Relaxed structures from a DFT study of O on C's site at the Frank partial of interstitial type in C (Fd-3m)

They can include metastable forms and reference structures, such as a clean host or a free molecule. Learned potentials proposed many of the starting structures, and made any amorphous part.

The host after the guest has left (C624), relaxed in r2SCAN:
624
Lattice="13.1884 -13.3421 0.0001 13.2961 13.3421 0.0001 0 0 10.0687" pbc="T T T"
C 16.675 -8.151 0.007
C 16.704 -6.623 0.031
C 12.285 -6.459 0.006
C 13.764 -5.955 0.02
C 9.311 -4.508 0.022
C 13.775 -4.412 0.042
C 10.791 -3.916 0.039
C 21.265 -2.531 0.013
C 19.15 -0.439 0.029
C 15.302 2.374 0.041
C 15.303 3.94 0.022
C 12.331 4.429 0.039
C 16.783 4.536 0.002
C 12.345 5.968 0.019
C 13.821 6.473 0.001
C 9.408 6.625 0.037
C 9.44 8.15 0.02
C 18.187 -6.255 0.057
C 18.219 -4.694 0.076
C 19.708 -4.361 0.101
C 15.275 -3.94 0.057
C 15.297 -2.367 0.076
C 10.78 -2.346 0.07
C 7.78 -1.945 0.077
C 16.812 -1.887 0.085
C 12.286 -1.814 0.073
C 12.29 -0.246 0.097
C 13.785 0.264 0.082
C 13.801 1.834 0.061
C 9.315 1.924 0.12
C 10.814 2.392 0.087
C 6.368 2.744 0.092
C 10.837 3.957 0.06
C 6.423 4.323 0.074
C 7.898 4.688 0.072
C 7.927 6.248 0.06
C 19.767 -2.821 0.156
C 9.324 0.307 0.183
C 7.85 -0.162 0.29
C 5.333 -0.901 1.008
C 3.879 -0.722 1.076
C 3.868 0.714 1.099
C 22.282 0.728 1.14
C 20.846 0.91 1.092
C 13.002 -12.576 1.172
C 15.849 -10.582 1.21
C 11.587 -10.529 1.202
C 13.009 -10.006 1.212
C 8.633 -8.702 1.219
C 13.015 -8.491 1.237
C 10.091 -8.07 1.233
C 7.134 -6.308 1.236
C 7.115 -4.751 1.24
C 4.123 -3.135 1.189
C 23.466 -2.761 1.232
C 5.551 -2.39 1.18
C 23.612 -1.262 1.179
C 22.294 -0.717 1.153
C 2.534 1.261 1.151
C 24.918 1.277 1.173
C 20.558 2.39 1.185
C 4.156 3.116 1.228
C 21.985 3.143 1.197
C 18.99 4.755 1.229
C 18.972 6.313 1.231
C 16.033 6.552 1.245
C 16.016 8.081 1.227
C 13.096 8.501 1.237
C 17.473 8.709 1.214
C 13.105 10.015 1.214
C 14.525 10.538 1.195
C 14.497 12.074 1.16
C 13.117 12.585 1.173
C 17.394 -8.724 1.263
C 14.476 -8.009 1.25
C 18.915 -6.854 1.318
C 10.072 -6.538 1.254
C 14.494 -6.487 1.275
C 15.979 -6.054 1.292
C 11.544 -5.963 1.269
C 20.427 -4.96 1.335
C 16.005 -4.503 1.315
C 11.539 -4.415 1.292
C 17.494 -4.092 1.335
C 8.566 -4.038 1.284
C 13.034 -3.89 1.304
C 21.973 -3.125 1.26
C 8.534 -2.419 1.325
C 13.041 -2.335 1.325
C 10.033 -1.832 1.339
C 14.557 -1.832 1.332
C 14.566 -0.261 1.329
C 16.091 0.267 1.312
C 16.076 1.849 1.293
C 11.557 1.851 1.343
C 13.063 2.351 1.32
C 17.571 2.413 1.253
C 13.072 3.906 1.299
C 17.541 4.045 1.251
C 8.618 4.092 1.337
C 14.564 4.432 1.28
C 10.106 4.511 1.317
C 5.697 4.936 1.313
C 14.562 5.978 1.261
C 10.132 6.059 1.297
C 11.616 6.496 1.276
C 7.204 6.841 1.326
C 11.637 8.017 1.256
C 8.727 8.717 1.283
C 17.545 -2.498 1.374
C 10.057 -0.234 1.402
C 11.552 0.277 1.365
C 7.083 2.097 1.42
C 8.58 2.501 1.372
C 19.072 -2.199 1.488
C 19.155 -0.63 1.625
C 7.119 0.437 1.663
C 5.733 -0.066 2.157
C 20.446 0.01 2.221
C 4.637 1.048 2.346
C 13.675 -12.063 2.434
C 3.359 -2.728 2.436
C 3.253 -1.242 2.367
C 21.528 -1.062 2.399
C 1.865 -0.752 2.406
C 24.274 -0.752 2.438
C 1.857 0.757 2.414
C 24.265 0.759 2.432
C 22.882 1.248 2.41
C 12.45 12.071 2.442
C 13.712 -10.525 2.466
C 10.866 -10.033 2.465
C 15.155 -10.044 2.476
C 10.837 -8.53 2.488
C 15.193 -8.544 2.505
C 16.675 -8.151 2.524
C 12.287 -7.986 2.5
C 7.866 -6.745 2.495
C 16.704 -6.623 2.549
C 12.285 -6.46 2.523
C 9.329 -6.074 2.516
C 13.763 -5.956 2.537
C 9.312 -4.508 2.539
C 6.38 -4.321 2.486
C 6.323 -2.762 2.474
C 21.271 -2.534 2.519
C 18.342 1.928 2.522
C 4.863 2.52 2.479
C 22.753 2.735 2.451
C 19.784 2.754 2.463
C 15.315 3.927 2.536
C 19.725 4.32 2.479
C 16.796 4.511 2.514
C 21.185 5.057 2.482
C 12.346 5.968 2.536
C 16.779 6.082 2.502
C 13.822 6.473 2.517
C 18.24 6.75 2.489
C 13.823 7.997 2.498
C 9.441 8.15 2.539
C 18.217 8.288 2.479
C 10.922 8.548 2.515
C 15.271 8.541 2.481
C 10.964 10.047 2.491
C 15.245 10.044 2.457
C 12.405 10.532 2.472
C 18.187 -6.253 2.575
C 18.218 -4.691 2.596
C 13.775 -4.414 2.56
C 19.703 -4.349 2.624
C 10.792 -3.916 2.556
C 15.273 -3.945 2.575
C 15.298 -2.377 2.594
C 10.783 -2.346 2.585
C 7.78 -1.946 2.594
C 16.806 -1.914 2.618
C 12.293 -1.814 2.588
C 16.816 -0.299 2.619
C 12.305 -0.248 2.606
C 13.819 0.262 2.592
C 13.819 1.827 2.574
C 9.315 1.924 2.637
C 10.815 2.391 2.603
C 15.328 2.357 2.555
C 6.368 2.744 2.609
C 10.838 3.956 2.577
C 6.423 4.323 2.592
C 12.333 4.428 2.556
C 7.898 4.688 2.591
C 7.927 6.247 2.58
C 9.409 6.624 2.556
C 19.768 -2.796 2.665
C 18.295 0.147 2.678
C 9.324 0.306 2.699
C 7.85 -0.162 2.807
C 5.333 -0.902 3.525
C 3.879 -0.722 3.594
C 3.868 0.714 3.616
C 22.242 0.721 3.635
C 20.784 0.882 3.568
C 13.003 -12.576 3.695
C 15.849 -10.582 3.728
C 11.587 -10.529 3.721
C 13.008 -10.006 3.731
C 8.631 -8.705 3.737
C 4.123 -3.135 3.705
C 23.46 -2.758 3.75
C 5.551 -2.39 3.697
C 23.595 -1.259 3.698
C 22.267 -0.717 3.663
C 2.534 1.261 3.669
C 24.919 1.276 3.696
C 20.55 2.378 3.7
C 4.156 3.117 3.745
C 21.982 3.136 3.716
C 18.99 4.752 3.747
C 18.972 6.312 3.748
C 16.017 8.08 3.741
C 17.474 8.708 3.73
C 13.105 10.015 3.732
C 14.525 10.539 3.713
C 14.497 12.074 3.68
C 13.118 12.585 3.695
C 17.394 -8.724 3.781
C 13.014 -8.491 3.755
C 10.089 -8.071 3.75
C 14.476 -8.009 3.768
C 18.914 -6.851 3.837
C 10.071 -6.539 3.771
C 14.494 -6.486 3.792
C 7.134 -6.309 3.752
C 15.979 -6.053 3.81
C 11.543 -5.964 3.786
C 7.116 -4.752 3.756
C 16.004 -4.501 3.834
C 11.538 -4.416 3.809
C 8.566 -4.038 3.801
C 13.033 -3.892 3.822
C 21.966 -3.12 3.775
C 8.534 -2.42 3.841
C 13.04 -2.336 3.842
C 16.075 1.841 3.817
C 13.066 2.35 3.832
C 17.575 2.411 3.794
C 13.074 3.905 3.812
C 17.542 4.04 3.773
C 14.567 4.429 3.792
C 10.106 4.511 3.834
C 5.697 4.937 3.831
C 14.563 5.975 3.775
C 10.131 6.06 3.814
C 11.615 6.496 3.794
C 16.034 6.549 3.758
C 7.201 6.846 3.845
C 11.636 8.017 3.774
C 13.096 8.502 3.755
C 8.722 8.722 3.801
C 20.42 -4.948 3.853
C 17.493 -4.086 3.858
C 17.532 -2.49 3.893
C 10.034 -1.832 3.854
C 14.552 -1.836 3.851
C 14.559 -0.265 3.855
C 10.059 -0.234 3.916
C 16.065 0.248 3.864
C 11.555 0.277 3.877
C 11.559 1.85 3.856
C 7.083 2.097 3.937
C 8.58 2.501 3.888
C 8.618 4.092 3.855
C 19.03 -2.1 3.975
C 19.004 -0.45 4.206
C 7.119 0.437 4.179
C 5.733 -0.066 4.674
C 20.375 0.05 4.728
C 3.254 -1.242 4.884
C 21.48 -1.051 4.905
C 1.865 -0.752 4.924
C 1.857 0.758 4.932
C 24.244 0.759 4.946
C 4.637 1.048 4.863
C 22.849 1.244 4.921
C 13.674 -12.063 4.953
C 13.712 -10.525 4.984
C 10.862 -10.036 4.983
C 15.155 -10.044 4.993
C 10.834 -8.532 5.005
C 15.193 -8.544 5.022
C 16.675 -8.149 5.042
C 12.285 -7.987 5.018
C 7.866 -6.745 5.012
C 12.284 -6.46 5.041
C 9.328 -6.075 5.033
C 6.38 -4.321 5.003
C 6.323 -2.762 4.991
C 3.359 -2.729 4.953
C 21.251 -2.52 5.03
C 24.258 -0.751 4.955
C 4.863 2.521 4.997
C 22.744 2.732 4.969
C 19.776 2.757 4.989
C 15.308 3.932 5.05
C 19.723 4.322 4.998
C 16.789 4.522 5.029
C 21.183 5.058 5
C 16.775 6.086 5.015
C 13.821 6.473 5.032
C 18.239 6.751 5.005
C 13.822 7.997 5.013
C 18.217 8.288 4.995
C 15.271 8.541 4.996
C 10.919 8.55 5.032
C 10.959 10.05 5.008
C 15.245 10.044 4.973
C 12.4 10.533 4.99
C 12.441 12.072 4.96
C 16.704 -6.62 5.067
C 18.187 -6.248 5.093
C 13.762 -5.956 5.055
C 18.213 -4.682 5.114
C 9.312 -4.508 5.056
C 13.773 -4.415 5.078
C 19.688 -4.32 5.134
C 10.791 -3.917 5.073
C 15.269 -3.944 5.095
C 15.29 -2.377 5.117
C 10.781 -2.346 5.102
C 7.78 -1.946 5.111
C 16.791 -1.906 5.149
C 12.288 -1.815 5.104
C 12.295 -0.248 5.121
C 13.795 0.262 5.108
C 13.807 1.83 5.088
C 18.313 1.953 5.082
C 10.814 2.392 5.118
C 15.313 2.364 5.07
C 6.368 2.744 5.126
C 10.837 3.957 5.093
C 6.422 4.324 5.109
C 12.331 4.428 5.071
C 7.897 4.689 5.107
C 12.345 5.968 5.051
C 7.925 6.251 5.096
C 9.407 6.627 5.073
C 9.438 8.153 5.056
C 19.744 -2.735 5.169
C 16.769 -0.286 5.182
C 9.323 0.306 5.215
C 9.314 1.924 5.153
C 7.85 -0.163 5.322
C 18.231 0.196 5.319
C 5.333 -0.901 6.042
C 3.88 -0.722 6.111
C 3.869 0.714 6.133
C 20.751 0.893 6.107
C 12.996 -12.576 6.21
C 15.849 -10.582 6.245
C 11.583 -10.53 6.238
C 13.007 -10.007 6.247
C 4.123 -3.135 6.222
C 5.551 -2.39 6.214
C 23.572 -1.254 6.212
C 22.231 -0.712 6.179
C 22.211 0.722 6.155
C 2.535 1.261 6.186
C 24.907 1.276 6.211
C 20.539 2.388 6.226
C 21.977 3.138 6.235
C 17.473 8.71 6.246
C 13.103 10.016 6.248
C 14.524 10.538 6.23
C 14.494 12.074 6.196
C 13.113 12.585 6.21
C 8.629 -8.704 6.255
C 17.395 -8.723 6.298
C 13.013 -8.492 6.272
C 10.088 -8.071 6.268
C 14.475 -8.009 6.285
C 10.07 -6.539 6.288
C 14.494 -6.486 6.31
C 7.133 -6.307 6.269
C 15.979 -6.051 6.328
C 11.542 -5.964 6.303
C 7.115 -4.751 6.273
C 11.537 -4.417 6.327
C 8.566 -4.038 6.318
C 13.029 -3.893 6.339
C 21.955 -3.114 6.29
C 23.45 -2.754 6.264
C 16.04 1.862 6.332
C 13.056 2.353 6.348
C 17.54 2.464 6.311
C 4.156 3.117 6.262
C 13.068 3.908 6.328
C 17.524 4.064 6.288
C 14.559 4.436 6.307
C 18.986 4.76 6.263
C 5.697 4.938 6.347
C 14.559 5.98 6.29
C 10.131 6.061 6.331
C 18.971 6.316 6.264
C 11.615 6.496 6.31
C 16.031 6.555 6.272
C 11.635 8.018 6.29
C 16.015 8.082 6.257
C 13.095 8.502 6.271
C 8.717 8.727 6.316
C 18.913 -6.849 6.352
C 20.415 -4.934 6.366
C 16.002 -4.499 6.353
C 17.491 -4.08 6.378
C 17.522 -2.478 6.42
C 8.534 -2.419 6.358
C 13.033 -2.337 6.36
C 10.032 -1.832 6.371
C 14.539 -1.835 6.37
C 14.52 -0.258 6.37
C 10.055 -0.234 6.432
C 11.545 0.277 6.394
C 15.994 0.262 6.38
C 11.552 1.851 6.372
C 8.58 2.501 6.405
C 8.617 4.093 6.371
C 10.105 4.511 6.35
C 7.198 6.852 6.358
C 19.009 -2.071 6.533
C 7.083 2.097 6.454
C 7.12 0.437 6.697
C 18.95 -0.393 6.863
C 5.734 -0.066 7.191
C 20.338 0.064 7.3
C 3.254 -1.242 7.4
C 21.459 -1.049 7.435
C 1.865 -0.752 7.439
C 1.856 0.757 7.447
C 4.638 1.048 7.38
C 22.836 1.244 7.439
C 13.673 -12.063 7.466
C 13.712 -10.525 7.5
C 10.861 -10.037 7.499
C 15.156 -10.044 7.51
C 10.834 -8.532 7.522
C 15.193 -8.544 7.539
C 12.285 -7.987 7.535
C 7.865 -6.743 7.53
C 6.38 -4.32 7.52
C 6.323 -2.761 7.508
C 3.359 -2.729 7.469
C 24.251 -0.75 7.468
C 24.236 0.758 7.461
C 4.863 2.521 7.514
C 22.742 2.732 7.485
C 19.766 2.772 7.506
C 19.719 4.33 7.516
C 16.777 4.548 7.543
C 21.182 5.061 7.517
C 16.769 6.097 7.531
C 18.237 6.756 7.522
C 13.822 7.998 7.531
C 18.217 8.291 7.512
C 15.271 8.541 7.514
C 10.918 8.551 7.547
C 15.244 10.044 7.49
C 10.956 10.051 7.523
C 12.398 10.534 7.505
C 12.436 12.072 7.472
C 16.676 -8.149 7.559
C 16.705 -6.62 7.583
C 12.284 -6.46 7.558
C 18.187 -6.249 7.609
C 9.327 -6.074 7.55
C 13.762 -5.956 7.572
C 18.215 -4.683 7.63
C 9.311 -4.508 7.573
C 13.772 -4.414 7.595
C 10.79 -3.917 7.591
C 15.269 -3.941 7.612
C 21.248 -2.521 7.553
C 15.285 -2.372 7.637
C 10.778 -2.346 7.62
C 7.78 -1.945 7.628
C 12.282 -1.815 7.622
C 12.282 -0.246 7.638
C 13.765 0.264 7.623
C 13.79 1.836 7.605
C 18.248 2.016 7.577
C 10.812 2.393 7.636
C 15.288 2.38 7.585
C 6.369 2.744 7.643
C 15.296 3.945 7.566
C 10.836 3.957 7.61
C 6.423 4.324 7.625
C 12.33 4.429 7.589
C 7.898 4.69 7.622
C 12.344 5.968 7.569
C 7.925 6.251 7.611
C 13.82 6.474 7.55
C 9.406 6.627 7.589
C 9.436 8.155 7.571
C 19.691 -4.325 7.652
C 19.749 -2.738 7.704
C 16.786 -1.886 7.663
C 16.677 -0.238 7.661
C 9.323 0.307 7.733
C 9.314 1.924 7.671
C 7.85 -0.162 7.841
C 18.058 0.376 7.888
C 5.333 -0.901 8.559
C 3.879 -0.722 8.627
C 3.869 0.714 8.65
C 20.726 0.879 8.649
C 12.999 -12.576 8.722
C 4.123 -3.135 8.74
C 5.551 -2.39 8.732
C 23.577 -1.255 8.726
C 22.237 -0.713 8.699
C 22.206 0.721 8.679
C 2.534 1.261 8.702
C 24.912 1.276 8.722
C 20.537 2.388 8.739
C 21.979 3.137 8.749
C 14.524 10.538 8.746
C 14.495 12.074 8.71
C 13.115 12.585 8.722
C 15.849 -10.582 8.762
C 11.585 -10.53 8.753
C 13.008 -10.007 8.764
C 8.629 -8.704 8.771
C 17.394 -8.724 8.815
C 13.014 -8.491 8.788
C 10.089 -8.071 8.784
C 14.476 -8.009 8.802
C 10.071 -6.539 8.805
C 14.495 -6.485 8.827
C 7.133 -6.305 8.787
C 15.981 -6.051 8.844
C 11.542 -5.964 8.82
C 7.115 -4.75 8.791
C 11.536 -4.417 8.844
C 8.565 -4.037 8.836
C 21.96 -3.116 8.811
C 23.453 -2.755 8.781
C 16.011 1.884 8.843
C 17.517 2.544 8.804
C 4.156 3.117 8.779
C 13.068 3.909 8.849
C 17.511 4.093 8.799
C 14.558 4.437 8.829
C 18.984 4.77 8.78
C 14.559 5.98 8.811
C 10.131 6.06 8.847
C 18.971 6.32 8.782
C 11.615 6.496 8.827
C 16.03 6.555 8.794
C 11.635 8.017 8.806
C 16.015 8.082 8.777
C 13.095 8.502 8.788
C 8.72 8.724 8.834
C 17.473 8.71 8.765
C 13.103 10.015 8.764
C 18.914 -6.852 8.868
C 20.42 -4.949 8.882
C 16.006 -4.496 8.868
C 17.5 -4.083 8.89
C 13.028 -3.893 8.857
C 17.549 -2.467 8.936
C 8.533 -2.419 8.876
C 13.031 -2.338 8.878
C 10.032 -1.832 8.89
C 14.531 -1.834 8.886
C 14.489 -0.255 8.884
C 11.546 0.278 8.916
C 15.92 0.262 8.871
C 11.552 1.852 8.894
C 13.055 2.354 8.87
C 8.58 2.501 8.923
C 8.618 4.093 8.888
C 10.106 4.511 8.868
C 5.697 4.937 8.864
C 7.201 6.846 8.872
C 10.055 -0.233 8.953
C 7.084 2.097 8.971
C 19.062 -2.14 9.093
C 7.12 0.437 9.214
C 18.119 0.409 9.574
C 5.733 -0.066 9.709
C 3.253 -1.242 9.917
C 20.459 0.099 9.913
C 4.637 1.048 9.897
C 13.674 -12.064 9.983
C 13.712 -10.525 10.017
C 10.864 -10.035 10.016
C 15.155 -10.044 10.026
C 10.836 -8.53 10.039
C 7.866 -6.743 10.047
C 6.38 -4.32 10.038
C 6.323 -2.761 10.026
C 3.359 -2.729 9.987
C 21.514 -1.05 9.979
C 1.865 -0.752 9.956
C 24.266 -0.752 9.981
C 1.857 0.757 9.963
C 24.253 0.759 9.971
C 22.864 1.247 9.953
C 18.281 2.007 9.995
C 4.863 2.52 10.031
C 22.749 2.735 9.999
C 19.775 2.77 10.006
C 19.723 4.329 10.029
C 21.184 5.061 10.033
C 18.238 6.754 10.042
C 13.822 7.997 10.049
C 18.217 8.29 10.031
C 15.271 8.541 10.033
C 10.962 10.048 10.04
C 15.244 10.044 10.008
C 12.403 10.532 10.021
C 12.445 12.071 9.986
C 15.193 -8.544 10.056
C 12.286 -7.986 10.052
C 9.328 -6.074 10.067
C 16.753 -0.238 10.058
C 16.772 6.092 10.058
C 10.921 8.549 10.064
